Simulation summary

When the reaction O-InMe2* + MeNH2 → O-InMe(NHMe)* + CH4 (co-reactant's ligand exchange; following O-H* + InMe3 → O-InMe2* + CH4; the grafted In is bonded to one O and one OH of the surface) on α-cristobalite SiO$_{2}$(101) slab with 4.9 single Si–OH groups per square nanometer of surface (cell area 1.63 nm²) is calculated with r²SCAN+rVV10, the lower bound on the magnitude of the TS imaginary frequency is 1070 cm-1.
When one CH4 molecule in amorphous GeS2 (at one cell's bottleneck, in a ring of 12 Ge and 12 S atoms, centred 2.61 Å from the nearest atom of the undisturbed glass, closest contact H to S 2.55 Å) is calculated with r²SCAN+rVV10 (remark: a learned potential made the glass), the hop distance over the barrier is 3.8 Å, the largest net host-atom displacement for the hop across the barrier is 0.3 Å, the ΔE‡ for that one hop from the shallower to the deeper site (coarser settings) is 0.32 eV and the diffusion barrier of that individual hop from its more stable site, with coarser settings is 0.39 eV.
When an In atom (bonded to 6 O; 3.70 Å from the defect) at interstitial H (charge -1; as a hydroxyl; nearest metals Zn at 2.5 Å, In at 2.6 Å, In at 2.8 Å, In at 2.9 Å and In at 3.3 Å) in In-Ga-Zn oxide (amorphous, 10:1:1 metal atomic ratio) is calculated with r2SCAN (remark: not checked against measurements; a learned potential made the glass; it may ionize in a larger cell; metals trap two of the electrons, and in HSE06 such forms are almost never as stable as charge +1; without the cell's charged background, about 0.2 eV higher per unit of positive charge; with the core hole its sign may differ), the initial-state chemical shift of the In 1s binding energy from its mean in the defect-free film is 0.20 eV and the initial-state indium 1s core-electron binding energy minus that of the same atom without the defect is 0.28 eV.
We ran r²SCAN ΔSCF on HSE06 geometries on an N atom (bonded to 3 Si at 1.70 to 1.71 Å; 3.3 Å from the defect's centre; 5.6 Å into the amorphous Si3N4 from the other interface) at a Si dangling bond (backed by three N) (charge -1; 6.9 Å into the amorphous Si3N4 from the interface) in a stack of SiO$_{2}$ on the Si$_{3}$N$_{4}$ substrate (remark: atoms' shifts narrowly missed their lab check; one small model of the interface) and found that its ΔE$_{B}$(N 1s) relative to the same atom in the defect-free system is -0.63 eV.
We ran r²SCAN+rVV10 on the band of the Si-H stretch of SiH bonded to Ge and two Si (one mode per cell) beside the reacting site before the step SiH2Cl2(g) → SiH2Cl* + Cl* (at two bonded surface atoms (bare Ge and bare Ge)) on (110)-oriented silicon with hydrogen surface termination outside the reaction site (1.3 nm² surface cell) and found that its average length of the stretching bonds is 1.497 Å and its Cartesian interatomic force constant along the bond is 15.6 eV/Å².
We ran ωB97M-V/SMD//B3LYP-D4 on the aqueous MoO$_{2}$(OH)-OMoO$_{2}$OH + HF$_{2}$⁻ reaction (Mo–O cleavage, MoO$_{3}$ cluster model) (1 M etchant, no further explicit water, pathway beginning with the metal binding the incoming group) (remark: this method missed its lab check; includes the metal's uptake of water; the metal may hold too few waters; with so few waters the separated reactants lie too high, so the etchant seems too reactive; forms with a further bridge, which can be much lower, were left out) and found that its ΔG of the reactant complex vs. separated reactants (25 °C) is -20.5 kJ/mol, its first transition-state free energy referenced to the reactants at infinite separation (molybdenum–fluorine bond formation, 25 °C) is -9.2 kJ/mol, its intermediate free energy referenced to the free reactants (bond not yet broken, entering group other than water bonded to the metal, 25 °C) is -26.5 kJ/mol, its Gibbs energy of the second transition state relative to the separated reactants (Mo-F forms, Mo-O breaks and H transfer, 25 °C) is -18.8 kJ/mol and its Gibbs free energy change from the separated reactants to the product complex at 25 °C is -34.9 kJ/mol.
We ran HSE06 on a substitutional S impurity at the O site adjacent to a vacancy on the Ga sublattice in β-gallium sesquioxide in C2/m (Ga site of CN 4 (mean Ga–O 1.84 Å) plus O site of CN 4 (mean O–Ga 2.01 Å), net spin 1 μB at charge +2, 0 μB at charge +1, metastable at charges +2 and +1) (remark: it has rearranged away from the named sites; one charge is never the lowest (negative U); the same atoms are lower as another defect; such barriers missed their lab check, and real ones can be far lower) and found that its non-radiative electron-capture barrier by Marcus theory, starting from charge state +2 is 0.33 eV.
When interstitial O at the asymmetric 35.4° grain boundary (1 -4 1)/(-11 -4 5) (Σ27) in fcc Ir (site ranked 16 of 123 from the most stable by a learned potential, 1.06 solute atoms per nm²) is calculated with LAK + Landauer transport (remark: the same calculation in r2SCAN missed its lab check on pure metals' clean boundaries; the solute changed the boundary's structure), the impurity-induced excess boundary resistance (resistance × area) is 0 fΩ m², the specific resistance is 0.649 fΩ m², the mean electron reflectivity seen from the (1 -4 1) grain is 56.9 %, the mean electron reflectivity seen from the (-11 -4 5) grain is 56.1 % and the area-normalized Landauer conductance is 0.8707 ×10¹⁵ S/m².